Simulation summary

Q: What does r²SCAN+D3(BJ) give for a neutral V_Mo center (next to 6 S) in MoWS3Se in #156 (36-atom simulation cell)?
A: The mean outward shift of the defect site's first shell of neighbours is 0.082 Å and the largest shift of a host atom is 0.149 Å.

Task: estimate the DFT-PBEsol result for a neutral V_In center in YSc2InN4 in #10 (32-atom simulation cell).
Answer: mean outward shift of the defect site's first shell of neighbours 0.114 Å and largest shift of a host atom 0.135 Å

Task: estimate the DFT-PBEsol result for a neutral V_Pb center (3-fold site) in Pb3O4 in #135 (28-atom simulation cell).
Answer: mean outward shift of the defect site's first shell of neighbours -0.100 Å and largest shift of a host atom 1.278 Å

Q: What does DFT-PBE give for a neutral V_Pt center in Cu6PtGa in #123 (32-atom simulation cell)?
A: The mean outward shift of the defect site's first shell of neighbours is -0.051 Å and the largest shift of a host atom is 0.060 Å.

Q: What does DFT-PBEsol give for a neutral V_Ba center in BaMg4Si3 in #123 (32-atom simulation cell)?
A: The mean outward shift of the defect site's first shell of neighbours is -0.039 Å and the largest shift of a host atom is 0.103 Å.

Q: What does DFT (LDA) give for a neutral Si vacancy (site 2 of 2) in ZrSi5N8 in I-4 (28-atom cell) (remark: doubtful: the cell, or its vacuum, may be too small for this result)?
A: The mean outward shift of the defect site's first shell of neighbours is 0.638 Å and the largest shift of a host atom is 1.092 Å.

Task: estimate the DFT-PBEsol result for a neutral Si vacancy in FeB-type TiSi in Pnma (32-atom cell).
Answer: mean outward shift of the defect site's first shell of neighbours -0.024 Å and largest shift of a host atom 0.131 Å

Task: estimate the DFT-PBE result for a neutral Sc-on-Rh antisite in ScRh3B in Pm-3m (40-atom cell).
Answer: mean outward shift of the defect site's first shell of neighbours 0.133 Å and largest shift of a host atom 0.161 Å

Task: estimate the DFT-PBEsol result for a neutral Hf_Zr center in BaSrHfZrO6 in #123 (40-atom simulation cell).
Answer: mean outward shift of the defect site's first shell of neighbours -0.013 Å and largest shift of a host atom 0.018 Å

Q: What does DFT-PBE give for a neutral Si vacancy (next to 1 Co, 3 Ni and 5 Ti) in Ti2CoNiSi2 in Pmn21 (24-atom cell)?
A: The mean outward shift of the defect site's first shell of neighbours is -0.067 Å and the largest shift of a host atom is 0.176 Å.

Task: estimate the DFT-r2SCAN result for a neutral V_Sc center in LaSc2S4I in #123 (32-atom simulation cell).
Answer: mean outward shift of the defect site's first shell of neighbours 0.122 Å and largest shift of a host atom 0.134 Å

Task: estimate the DFT-r2SCAN result for a neutral V_Ag center in AgCuPO4 in #14 (28-atom simulation cell).
Answer: mean outward shift of the defect site's first shell of neighbours 0.044 Å and largest shift of a host atom 0.213 Å

Q: What does DFT-r2SCAN give for a neutral V_N center (next to 3 Mo and 3 Ta) in WMo2TaN4 in #187 (32-atom simulation cell)?
A: The mean outward shift of the defect site's first shell of neighbours is 0.012 Å and the largest shift of a host atom is 0.064 Å.

Task: estimate the DFT-PBE result for a neutral N_C center in NbMoCN in #156 (36-atom simulation cell).
Answer: mean outward shift of the defect site's first shell of neighbours 0.009 Å and largest shift of a host atom 0.015 Å

Q: What does DFT-r2SCAN give for a neutral V_Mg center in MgCdSe2 in #156 (36-atom simulation cell)?
A: The mean outward shift of the defect site's first shell of neighbours is -0.034 Å and the largest shift of a host atom is 0.243 Å.

Task: estimate the DFT-r2SCAN result for a neutral V_Cr center in spinel CdCr2Se4 in #227 (28-atom simulation cell).
Answer: mean outward shift of the defect site's first shell of neighbours 0.086 Å and largest shift of a host atom 0.120 Å